Calculated properties

PtWCl6 (P-1) by r2SCAN+rVV10 -> formation enthalpy -0.8 eV per atom
Al₂Te₂S (#36) by r2SCAN+rVV10 -> formation enthalpy -0.7 eV per atom
TiW₂Ni (#129), no spin by DFT (r2SCAN) -> formation enthalpy -0.2 eV per atom
ZnAl2SnO5 (P-3) by r2SCAN+rVV10 -> formation enthalpy -2.5 eV per atom
K₄BN₂Cl (#6), no spin by DFT (r2SCAN) -> formation enthalpy -1.0 eV per atom
Be₄BN (#141) by DFT (r2SCAN) -> formation enthalpy -0.3 eV per atom
Ag₄WO₅ (#90) by hybrid DFT (HSE06) -> formation enthalpy -0.9 eV per atom
TaPtCu (#62) by DFT (r2SCAN) -> formation enthalpy -0.3 eV per atom